PET-OMat-S (machine-learned potential) predicts that Pd3Mg3Al2 (Pmm2) has a formation energy of -0.48 eV per atom.
DFT-PBEsol gives cubic SrSnO3 (Pm-3m) (remark: doubtful: it includes the strain energy of another functional's geometry) a formation energy of -2.30 eV per atom.
DFT-r2SCAN gives LaCu2 (P6/mmm) a formation energy of -0.20 eV per atom.
DFT (LDA) predicts that GeOS (P4/nmm) has a formation energy of -0.56 eV per atom.